Calculated properties

formula, symmetry, system, method, result
PaScBa2O6, "Fm-3m, #225", (110) facet, DFT (r2SCAN), surface energy 1.16 J/m2
ordered In0.5Al0.5N, "Pna21, #33", Cu_In defect, "the study of a defect (r²SCAN, against HSE06's band edges)", "defect's formation energy in mid-gap, under the growth that favours it 3.65 eV; defect's formation energy in mid-gap on its cheapest site, under the growth that favours it 3.65 eV"
Al11La, "I41/amd, #141", (301) facet, DFT (r2SCAN), surface energy 0.96 J/m2
Bi2Sr5O2, "P4/mmm, #123", -, hybrid DFT (HSE06), calculated band gap 1.19 eV